* Na2BeSiO4 (Cm): r2SCAN formation enthalpy -2.6 eV per atom
* LiSrLuN2 (P3m1): r2SCAN formation enthalpy -1.2 eV per atom
* Li3P2 (R-3m): PBEsol formation enthalpy -0.5 eV per atom
* Nb6PbBi (Pm-3): r2SCAN D_calc 10.54 g/cm³, energy above the convex hull of competing phases 9 meV per atom, cohesive energy 5.48 eV per atom, N(EF) 0.96 per eV per atom